Computed values

Task: estimate the HSE06 result for Mg3Ni3MnO8 (space group R-3m).
Answer: E_form -2.08 eV/atom